Calculated properties

Q: What does HSE give for TiCdCu2S2Se2 in #42?
A: The volume is 22.0 Å³/atom.

Task: estimate the GGA-PBEsol result for Ta3GeAs5 in C2.
Answer: longitudinal speed of sound in a polycrystal 4.597 km/s, transverse speed of sound in a polycrystal 2.300 km/s and elastic Debye temperature 302.9 K

Task: estimate the GGA-PBEsol result for In2GaAuO6 in P-1.
Answer: bulk modulus 169 GPa

Q: What does GGA-PBEsol give for MoP2 in #36 ((100)-plane biaxial strain: +2%, cell clamped out of plane)?
A: The lowest optical phonon at the zone centre (negative if imaginary) is 207.2 cm⁻¹.

Task: estimate the r²SCAN result for SnCa6S8 in #225.
Answer: lowest optical phonon at the zone centre (negative if imaginary) 100.8 cm⁻¹

Q: What does BEEF-vdW give for Ni2Pt7 in #162 (at p = 7.5 GPa)?
A: The density of states within about 0.2 eV of the Fermi level is 1.546 states/eV per atom, the spin polarisation near the Fermi level is -45.84 % and the largest spin moment on one atom is 0.908 μB.

Task: estimate the WC result for LT-PtTiGe ([001] axis strained uniaxially by -1%) (remark: without LO-TO splitting).
Answer: highest zone-center phonon 252 cm-1

Task: estimate the r²SCAN result for NaLiCdTiO4 in I-4 (-3% biaxial strain in the (001) plane).
Answer: energy relative to the unstrained cell 3.801 meV/atom and mean in-plane stress, positive in tension -1.604 GPa